Simulation summary

InF3(01-12), reaction In(CO)* + CO(g) → In(CO)2* at a top In atom (originally bonded to 6 F), 1.17 nm² cell / rev-vdW-DF2//r2SCAN+rVV10 (remark: not checked against measurements; a state may be metastable) / reaction energy for uptake of the ligand: 0.95 eV
pristine amorphous Al2O3 surface, reaction Al(HCOO)* + HCOOH(g) → Al(HCOO)2* + H* (on O) at a top Al atom (originally bonded to 3 O), 1.11 nm^2 surface supercell / r2SCAN+rVV10 (remark: not checked against measurements; one patch of a glass that a learned potential made) / reaction energy for uptake of the ligand: -2.73 eV
β-ZrF4(-111), reaction Zr* + F* + HI(g) → ZrI* + HF(g) at a top Zr atom (originally bonded to 6 F), 1.80 nm² cell / r2SCAN+rVV10 (remark: not checked against measurements) / reaction energy for uptake of the ligand: 0.40 eV
surface-fluorinated wurtzite ZnO(10-10), θ(F) = 11.9 nm⁻², reaction Zn(HCOO)* + F* + HCOOH(g) → Zn(HCOO)2* + HF(g) at a top Zn atom (originally bonded to 4 F and 1 O), 1.34 nm^2 surface supercell / ωB97M-V//r2SCAN+rVV10 (remark: not checked against measurements; the surface is metastable, as it has a lower form) / reaction energy for uptake of the ligand: -0.60 eV
bare rutile SnO2(110), reaction Sn(tfac)2* + Htfac(g) → Sn(tfac)3* + H* (on O) (tfac = trifluoroacetylacetonate) at a top Sn atom (originally bonded to 5 O), 1.29 nm² cell / HSE06-D3(BJ)//r2SCAN+rVV10 (remark: not checked against measurements; a state may be metastable; crowded by its periodic images; sensitive to the slab's thickness) / reaction energy for uptake of the ligand: -0.78 eV
fluorinated β-Ga2O3(010), with 11.6 F per nm², reaction Ga(OCH3)* + F* + Si(CH3)3(OCH3)(g) → Ga(OCH3)2* + SiF(CH3)3(g) at a top Ga atom (originally bonded to 3 F and 2 O), 1.37 nm² cell / HSE06-D3(BJ)//r2SCAN+rVV10 (remark: not checked against measurements; the surface is metastable, as it has a lower form) / reaction energy for uptake of the ligand: -0.61 eV
bare MgO(100), reaction Mg(tfac)* + Htfac(g) → Mg(tfac)2* + H* (on O) (tfac = trifluoroacetylacetonate) at a top Mg atom (originally bonded to 5 O), 1.41 nm² cell / ωB97M-V//r2SCAN+rVV10 (remark: not checked against measurements; a state may be metastable; crowded by its periodic images) / reaction energy for uptake of the ligand: -1.39 eV
amorphous-state AlF3, reaction Al(NMe2)2* + F* + Ga(NMe2)3(g) → Al(NMe2)3* + GaF(NMe2)2(g) at a top Al atom (originally bonded to 5 F), 1.39 nm^2 surface supercell / ωB97M-V//r2SCAN+rVV10 (remark: not checked against measurements; one site of one small amorphous model) / reaction energy for uptake of the ligand: 0.78 eV